Computed values

| formula | space group | method | result | expt. |
|---|---|---|---|---|
| Zn₃BeO₄ | #121 | Boltzmann equation in r²SCAN | share of the lattice thermal conductivity that is tunnelling between modes at 300 K by the Boltzmann equation in r2SCAN 0.89 %; ratio of the best direction's lattice thermal conductivity to the worst's at 300 K by the Boltzmann equation in r2SCAN 1.10; lattice thermal conductivity in its worst direction at 300 K by the Boltzmann equation in r2SCAN 21.62 W/(m K); mean width of the phonons, as a share of their frequency, at 300 K by the Boltzmann equation in r2SCAN 0.90 %; mean lattice thermal conductivity in r2SCAN at 300 K 23.0 W/(m K) | - |
| Tm2SnTe | I41/amd | r²SCAN+rVV10 | volume 28.3 Å³ per atom | - |
| LuAlO₃ | #62 | Boltzmann equation in r²SCAN | share of the lattice thermal conductivity that is tunnelling between modes at 300 K by the Boltzmann equation in r2SCAN 4.65 %; ratio of the best direction's lattice thermal conductivity to the worst's at 300 K by the Boltzmann equation in r2SCAN 1.11; lattice thermal conductivity in its worst direction at 300 K by the Boltzmann equation in r2SCAN 10.33 W/(m K); mean width of the phonons, as a share of their frequency, at 300 K by the Boltzmann equation in r2SCAN 1.39 %; mean lattice thermal conductivity in r2SCAN at 300 K 11.08 W/(m K) | thermal conductivity 11 W/(m K) (perovskite, 298 K, undoped, average of literature values) |
| Cu₅As | #65 | r²SCAN+rVV10 | bulk modulus 151 GPa | - |
| MnCoSn₄ | #87 | r²SCAN | largest atomic moment 3.88 μB; magnetisation 0.10 T; size of the spin polarisation at Fermi level 74 %; lead of parallel spins over the best other order -39 meV per magnetic atom | - |
| La₂ZnNiO₆ | #148 | r²SCAN+U | shear modulus 62 GPa; Young's modulus 166 GPa | - |
| spinel Ni₂GeO₄ | - | Boltzmann equation in r²SCAN | share of the lattice thermal conductivity that is tunnelling between modes at 300 K by the Boltzmann equation in r2SCAN 2.00 %; mean width of the phonons, as a share of their frequency, in r2SCAN at 300 K 0.9 % | - |
| ThNbC₂ | #166 | GGA-PBEsol | logarithmic mean energy of the phonons that couple 28.6 meV; London penetration depth without defects 51 nm; coherence length without defects 107 nm; spread of the superconducting gap over the Fermi surface 28 %; product of λ and the phonons' mean square energy 1016 meV² | - |
| Co₂₁Ge₂B₆ | #225 | GGA-PBEsol | calculated band gap 0.00 eV | - |
| ScIn(BO₃)₂ | #148 | r²SCAN | lattice thermal conductivity in its best direction at 300 K by the Boltzmann equation in r2SCAN 14.70 W/(m K) | - |
| Sr2Al | C2/m | r²SCAN | spin polarisation of the current, negative for the minority spin 0.00 %; lowest plasma frequency of any direction 1.90 eV; highest plasma frequency of any direction 2.60 eV; resistivity times mean free path 32.5 10⁻¹⁶ Ω m²; resistivity times mean free path, along the best axis 25.6 10⁻¹⁶ Ω m²; resistivity times mean free path, along the worst axis 41.4 10⁻¹⁶ Ω m² | - |
| Mg2GeSiN4 | Pmn21 | r²SCAN, averaged at 300 K, over all directions | mean hole mass 1.61 mₑ | - |